We ran MS-PBEl on V4ZrS5Se5 [P3m1] and found that its magnetic moment is 0.28 μ_B/atom. When Ba6SSe3Te2 [C2/m, monoclinic] is calculated with AM05 (remark: doubtful: it includes the strain energy of another functional's geometry), the enthalpy of formation is -1.92 eV/atom.